Calculated properties

Compound & Space group & System & Method & Remark & Result \\
\hline
tetragonal MnPtNi$_2$ & I-4m2, tetragonal & - & GGA-PBEsol & not the ground state & density of states within about 0.4 eV of the Fermi level 1.435 states/eV per atom; spin polarisation near the Fermi level 31.67 %; largest spin moment on one atom 2.918 μB \\
CaPbCu4O6 & P21/m & 2 + 2 superlattice & PBEsol+DMFT & - & largest lasting moment of a d shell in the paramagnet 0.827 μB; largest instantaneous moment of a d shell 0.939 μB \\